DFT results

Calculations on γ2-Zn₃Au with r2SCAN meta-GGA yield a gold 5d density of states at the Fermi energy per eV per gold atom of 0.046 and a zinc 3d density of states at the Fermi energy per eV per zinc atom of 0.005.

Calculations on Sn₂PdNiLa [P4/nmm, no. 129] with r2SCAN meta-GGA yield a compression modulus of 101 GPa.

Calculations on Pb₃AlZr₅ [P6₃/mcm, no. 193] with r2SCAN meta-GGA yield a zirconium 4d density of states at the Fermi energy per eV per zirconium atom of 0.93, an aluminum 3p density of states at the Fermi energy per eV per aluminum atom of 0.33, a lead 6s density of states at the Fermi energy per eV per lead atom of 0.009 and a lead 6p density of states at the Fermi energy per eV per lead atom of 0.14.

Calculations on CaSeO3 [Pnma] with r2SCAN meta-GGA yield an electronic band gap at the r2SCAN level without SOC of 4.66 eV.